First-principles data

## Cu2ZnPbTe4 in Fmm2, #42
r2SCAN results
calculated band gap Eg: 0.0 eV

## BaFeCuGa5 in C2/m, #12
MGGAC results
DOS within ~0.4 eV of EF: 0.373 states/eV per atom
near-EF spin polarization: -22.36 %
largest local magnetic moment (spin contribution): 2.209 μB

## Nb2BGe in P6_3/mmc, #194
WC results
DOS within ~0.4 eV of EF: 0.462 states/eV per atom

## Mg2CuGaS4 in I-42m, #121, As at the S position (As_S), site fraction 1/16
PBEsol results
remark: doubtful
total spin moment per cell: 0.333 μB
largest local magnetic moment (spin contribution): 0.085 μB

## β-As2Te3, atomically thin sheet, 1L nanosheet
LDA results
reciprocal of the direction-averaged inverse hole effective mass: 0.211 m_e

## Sc2Co2Si in C2/c, #15, (100)-oriented surface, slab thickness = 12.7 Å
r2SCAN results
E_vac − EF: 3.7 eV

## ScZnIn in P6_3mc, #186, (11-20)-oriented surface, slab thickness = 8.9 Å
r2SCAN results
specific surface energy: 1.4 J/m2

## Pt5Se8Te2 in P3m1, #156
vdW-DF3-opt1 results
DOS within ~0.4 eV of EF: 0.331 states/eV per atom

## In3GaSe4 in R3m, #160, Te at the Se position (Te_Se) (site 3 of 4), site fraction 1/16
HSE06+D3(BJ) results
remark: doubtful: it includes the strain energy of another functional's geometry
substitution energy: 0.4 eV

## SrAu2SiSe4 in I222, #23, (010)-oriented surface, slab thickness = 15.4 Å
PBEsol results
ionization energy: 5.0 eV

## Co7P4 in P-6m2, #187, neutral Co on the P site (Co_P) (9-fold site), simulation box of 33 atoms
HSE06 results
DOS within ~0.4 eV of EF: 0.230 states/eV per atom
near-EF spin polarization: 9.24 %
total spin moment per cell: 22.11 μB
largest local magnetic moment (spin contribution): 2.363 μB

## RhPt2Ni2Al5 in P4/mmm, #123, (110)-oriented surface, slab thickness = 6.2 Å
r2SCAN+rVV10 results
remark: doubtful: the k-mesh, or the interpolation on it, may be too coarse
E_vac − EF: 4.9 eV